Calculated properties

| crystal | symmetry | system | theory | remark | substitutional energy [eV] |
|---|---|---|---|---|---|
| In3Al2P5 | Cm | Sn substituting for Al (site 1 of 2), 1 in 6 | PBEsol | - | 1.49 |
| triclinic Ge2SbS3 | P-1, No. 2 | selenium replacing antimony (Se_Sb), site fraction 1/6 | r2SCAN+rVV10 | - | 0.74 |
| rhombohedral Pd3Ge4 | R-3m, No. 166 | cadmium replacing palladium (Cd_Pd) (next to 7 Ge and 1 Pd), site fraction 1/12 | r2SCAN+rVV10 | - | 1.72 |
| hexagonal ordered MoSe1.5Te0.5 | P-6m2, No. 187 | chlorine replacing tellurium (Cl_Te), site fraction 1/6 | BEEF-vdW | - | -0.14 |
| zinc aluminate spinel | Fd-3m, No. 227 | beryllium replacing aluminum (Be_Al), site fraction 1/8 | r2SCAN | - | 4.98 |
| monoclinic Ag2BaSiSTe3 | Cm, No. 8 | antimony replacing silicon (Sb_Si), site fraction 1/4 | LDA | doubtful: it includes the strain energy of another functional's geometry | 1.31 |
| orthorhombic NiCoSi4 | Pmmn, No. 59 | palladium replacing cobalt (Pd_Co), site fraction 1/4 | TPSS | doubtful: it includes the strain energy of another functional's geometry | 1.25 |
| orthorhombic PtMgSi | Pnma, No. 62 | antimony replacing silicon (Sb_Si), site fraction 1/16 | vdW-DF3-opt2 | doubtful: it includes the strain energy of another functional's geometry | 0.82 |
| Ta6MoC7 | C2/m | Sc substituting for Ta (site 1 of 3), 1 in 18 | r2SCAN+SOC | doubtful: it includes the strain energy of another functional's geometry | -1.12 |
| Ti2V2GeSi | P4mm | W substituting for V, 1 in 8 | PET-OMat-S (machine-learned potential) | - | 0.54 |
| 3R-molybdenum disulfide | - | vanadium replacing molybdenum, site fraction 1/12 | rVV10 | - | -0.09 |
| orthorhombic ordered In0.875Ga0.125P0.5As0.5 | Pmm2, No. 25 | sulfur replacing arsenic (S_As) (next to 4 In), site fraction 1/8 | MACE-MPA-0 (machine-learned potential) | - | -0.32 |